Computed values

We ran r²SCAN molecular dynamics on the recoil ejection of SiF from the surface of Si(111), with one F on each top Si atom (kick along the outward normal to the group SiF as a whole, which has 3 Si-Si bonds to the surface and whose Si lies 1.61 Å below the highest atom, 1.15 nm² cell at 0 K, one trajectory after a recoil of 7.628 eV) and found that its net spin moment inside the atomic spheres of the SiF at 114.57 fs is 0.22 μB.